DFT results

Calculations on an ordered monolayer of the amine C12H27N (R-NH2 → RNH2*, R = dodecyl) on bare (101)-oriented anatase TiO₂ substrate (3.45 molecules per nm², 2 per cell) with r2SCAN+rVV10 on rev-vdW-DF2 geometries (remark: not checked against measurements) yield a SAM formation energy per molecule vs the unfunctionalized surface and gas-phase precursor (negative if exothermic) of -2.18 eV.

Calculations on an ordered monolayer of the phosphonic acid C4H11O3P (R-PO(OH)2 → RPO3H* + ½ H2, R = butyl) on pristine Cu(111) (4.55 molecules per nm², 1 per cell) with rev-vdW-DF2 (remark: not checked against measurements) yield a SAM formation energy per molecule vs the unfunctionalized surface and gas-phase precursor (negative if exothermic) of -1.63 eV, a grafting energy per unit area from the vapour onto the ungrafted surface (negative = favourable) of -7.4 eV/nm² and a work function Φ of the uncoated substrate of 5.07 eV.

With optB88-vdW on rev-vdW-DF2 geometries, we obtain for an ordered monolayer of the phosphonic acid C8H19O3P (R-PO(OH)2 → RPO3* + H2, R = octyl) on pristine W(110) (3.54 molecules per nm², 1 per cell) (remark: not checked against measurements) a SAM formation energy per molecule vs the unfunctionalized surface and gas-phase precursor (negative if exothermic) of -4.27 eV.

Calculations on an ordered monolayer of the alcohol C12H26O (R-OH → RO* + ½ H2, R = dodecyl) on bare Ru(0001) (3.97 molecules per nm², 1 per cell) with rev-vdW-DF2 (remark: not checked against measurements) yield a SAM formation energy per molecule vs the unfunctionalized surface and gas-phase precursor (negative if exothermic) of -1.73 eV, a grafting energy per unit area from the vapour onto the ungrafted surface (negative = favourable) of -6.9 eV/nm² and a work function Φ of the uncoated substrate of 5.34 eV.

Calculations on an ordered monolayer of the thiol C4H10S (R-SH → RS* + H*, R = butyl, H* on a surface anion) on unmodified Cu₂O (111) surface (4.84 molecules per nm², 3 per cell) with rev-vdW-DF2 (remark: not checked against measurements; a non-stoichiometric surface may be more stable; the molecules pull a cation off the surface, and may etch it) yield a SAM formation energy per molecule vs the unfunctionalized surface and gas-phase precursor (negative if exothermic) of -1.93 eV and a grafting energy per unit area from the vapour onto the ungrafted surface (negative = favourable) of -9.4 eV/nm².

Calculations on an ordered monolayer of the amine C8H19N (R-NH2 → RNH2*, R = octyl) on pristine Co(0001) (3.81 molecules per nm², 1 per cell) with optB88-vdW on rev-vdW-DF2 geometries (remark: not checked against measurements) yield a SAM formation energy per molecule vs the unfunctionalized surface and gas-phase precursor (negative if exothermic) of -1.69 eV.

Calculations on an ordered monolayer of the sulfonic acid C8H18O3S (R-SO3H → RSO3* + ½ H2, R = octyl) on pristine Mo(110) (4.09 molecules per nm², 2 per cell) with rev-vdW-DF2 (remark: not checked against measurements) yield a SAM formation energy per molecule vs the unfunctionalized surface and gas-phase precursor (negative if exothermic) of -3.07 eV, a grafting energy per unit area from the vapour onto the ungrafted surface (negative = favourable) of -12.6 eV/nm² and a work function Φ of the uncoated substrate of 4.84 eV.

With r2SCAN+rVV10 on rev-vdW-DF2 geometries, we obtain for an ordered monolayer of the amine C12H27N (R-NH2 → RNH2*, R = dodecyl) on bare monoclinic HfO₂(1̄11) substrate (4.58 molecules per nm², 2 per cell) (remark: not checked against measurements) a SAM formation energy per molecule vs the unfunctionalized surface and gas-phase precursor (negative if exothermic) of -2.09 eV.

With optB88-vdW on rev-vdW-DF2 geometries, we obtain for an ordered monolayer of the sulfonic acid C12H26O3S (R-SO3H → RSO3* + ½ H2, R = dodecyl) on bare TiN(100) (3.74 molecules per nm², 1 per cell) (remark: not checked against measurements) a SAM formation energy per molecule vs the unfunctionalized surface and gas-phase precursor (negative if exothermic) of -4.10 eV.

With optB88-vdW on rev-vdW-DF2 geometries, we obtain for an ordered monolayer of the silanetriol C11H26O3Si (O-H* + R-Si(OH)3 → O-Si(OH)2R* + H2O, R = undecyl) on hydroxylated (0001) surface of α-Al₂O₃ with a bridging OH coverage of 15.3 per nm² (5.11 molecules per nm², 1 per cell) (remark: not checked against measurements; the silanes aren't cross-linked) a SAM formation energy per molecule vs the unfunctionalized surface and gas-phase precursor (negative if exothermic) of -1.25 eV.

Calculations on an ordered monolayer of the aminosilane C12H29NSi (O-H* + R-SiMe2(NMe2) → O-SiMe2R* + HNMe2, R = octyl) on α-quartz SiO₂(0001) slab with a geminal hydroxyl coverage of 9.7 OH/nm² (3.25 molecules per nm², 2 per cell) with BEEF-vdW on rev-vdW-DF2 geometries (remark: not checked against measurements) yield a SAM formation energy per molecule vs the unfunctionalized surface and gas-phase precursor (negative if exothermic) of -0.39 eV.